First-principles data

- BaSn [Cmcm], r2SCAN structure, axes c < a < b: hybrid DFT (HSE06) ballistic-limit conductance per cross-sectional area, current crossing the (001) plane 0.114 ×10¹⁵ S/m², ballistic-limit conductance per cross-sectional area, current crossing the (100) plane 0.0829 ×10¹⁵ S/m², ballistic-limit conductance per cross-sectional area, current crossing the (010) plane 0.0402 ×10¹⁵ S/m², ballistic-limit conductance per cross-sectional area, current crossing the (110) plane 0.0797 ×10¹⁵ S/m², ballistic-limit conductance per cross-sectional area, current crossing the (101) plane 0.104 ×10¹⁵ S/m², ballistic-limit conductance per cross-sectional area, current crossing the (011) plane 0.108 ×10¹⁵ S/m²
- monoclinic ZrO2(-111), hydroxylated (4.5 bridging OH per nm²), reaction O-H* + HfCl4 → O-HfCl3* + HCl at a full inhibitor layer of trimethoxy(propyl)silane (bound by Si(nPr)(OMe)3 + H* → SiC5H13O2* + CH4O; 2.3 per nm²), less one molecule per cell,, 1.33 nm² cell: ωB97M-V//r2SCAN+rVV10 (remark: not checked against measurements) reaction energy with the products still adsorbed, referenced to the separated reactants -2.53 eV, net reaction energy with reactants and products at infinite separation -2.12 eV
- H2O2_ad → 2 OH_ad on Ir(111): r2SCAN+rVV10//rev-vdW-DF2 (remark: not checked against measurements) reaction energy with each species adsorbed separately -2.59 eV
- (0001)-oriented β-Si3N4 with 6.0 NH2 and 6.0 NH surface species per nm², band of the antisymmetric N-H stretch of weakly hydrogen-bonded NH2 bonded to Si (5 modes per cell) at the reacting site before the step Mo(CO)6 → Mo(CO)5* + CO, 1.5 nm² cell: DFT-PBEsol mean bond distance of the stretching bonds 1.023 Å
- an isolated pair of neutral H and La atoms, lowest electronic state found, relative to the separate atoms: scalar-relativistic PBE0 (remark: not checked against measurements) energy relative to the separated atoms at R = 0.05 Å 10547.1 eV, energy relative to the separated atoms at R = 0.07 Å 6577.7 eV, energy relative to the separated atoms at R = 0.1 Å 3815.2 eV, energy relative to the separated atoms at R = 0.125 Å 2649.7 eV, energy relative to the separated atoms at R = 0.15 Å 1946.5 eV, energy relative to the separated atoms at R = 0.2 Å 1164.2 eV
- Cu [Fm-3m], under a constant hydrostatic tension of 2 GPa, in shear on (111) along [11-2], other stresses relaxed, stress and strain counted from the hydrostatic state: DFT (r2SCAN) minimum eigenvalue of the acoustic tensor at 10.5% shear strain 12.2 GPa
- gaseous Si(O)MeCl, name: chloro(methyl)oxosilicon: ωB97M-V//ωB97X-D3(BJ) proportion of O 2p character in the vertically ionised molecular orbital 83 %, proportion of Cl 3p character in the vertically ionised molecular orbital 6 %, proportion of C 2p character in the vertically ionised molecular orbital 4 %, RMS radius of the orbital vacated by vertical ionization 1.3 Å
- hydroxylated α-Al2O3(0001) slab bearing 15.3 bridging OH per square nanometer of surface, band of the skeletal bend at Al bonded to six O (mixed with the Hf-O stretch of O bonded to two Al and Hf; Al-O stretch of O bonded to two Al and Hf; one mode per cell) at the reacting site after the step O-H* + HfCl4 → O-HfCl3* + HCl, 1.4 nm² cell: DFT-PBEsol (remark: such values missed their lab check in r2SCAN+rVV10; the product may have lower forms) ω_harm 740 1/cm
- H-terminated Si0.5Ge0.5(100)-(2×1) (one H per dimer atom) after addition of 2.4 HCl per nm², recoil ejection of SiCl3 from the surface, kick along the outward normal to the group SiCl3 as a whole, which has 1 Si-Ge bond to the surface and whose Si lies 1.08 Å below the highest atom, 1.22 nm² cell at 0 K: DFT (r2SCAN) Si–Ge bond length to the surface before the recoil 2.36 Å, mean Si-Cl bond length within the group (before the kick) 2.05 Å, Σq_Bader of the group before the kick -0.08 e
- the second transition state in the aqueous cleavage of the Ti-O bond of TiF3-OTi(OH)3 (a cluster model of TiO2) by HCl, 3 further explicit waters, etchant at 1 mol/L, its parts already together, a path on which the metal first binds the new group; at this point: H transfer: B3LYP-D4/C-PCM Ti–O_LG distance (LG: leaving group) 1.980 Å, magnitude of the imaginary wavenumber 727 1/cm
- zinc-blende BP [F-43m], O on P's site: hybrid DFT (HSE06) (remark: this method missed its lab check) highest stable charge q 1 e, lowest stable defect charge state -1 e
- gas-phase dissociative electron attachment e⁻ + nBuOH → nPr + CH2OH⁻, parent molecule: 1-butanol: r2SCAN-D4//ωB97X-D3(BJ) (remark: not checked against measurements) thermodynamic threshold energy at 0 K 3.67 eV